Computed values

GGA-PBEsol run on MoV2 (Fd-3m) finished: density of states within about 0.2 eV of the Fermi level = 0.621 states/eV per atom, shear modulus (Hill average) = 80.66 GPa, Young's modulus (Hill average) = 216.7 GPa, elastic constant C11 = 344.1 GPa, elastic constant C12 = 173.7 GPa, elastic constant C44 = 77.74 GPa
r2SCAN meta-GGA run on hexagonal Ag₂AuPt (P6̄m2, no. 187) finished: resistivity times mean free path, ρλ (along c) = 14.73 10⁻¹⁶ Ω m²
GGA-PBEsol run on hexagonal H₆HfK₂ (P6̄2m, no. 189) finished: computed band gap = 3.7 eV
r2SCAN meta-GGA run on Nb4Au3 (P6/mmm), on the lattice of Nb4Cu3 (remark: without LO-TO splitting) finished: highest zone-center phonon frequency = 369 cm-1
RPA@r2SCAN run on PTaO4 (Amm2) finished: formation energy = -2.3 eV/atom
r2SCAN+D4 run on trigonal ordered In₀.₇₅Ga₀.₂₅Sb₀.₅As₁.₅ (P3m1, no. 156) finished: volume = 28 Å³/atom
PET-OMat-S (machine-learned potential) run on orthorhombic Cu₂SnTe₃ (Imm2, no. 44), under 6 GPa finished: volume = 27 Å³/atom
HSE06 hybrid DFT run on Cd2SeTe (I-42d) finished: lowest optical phonon at the zone centre (negative if imaginary) = 41.79 cm⁻¹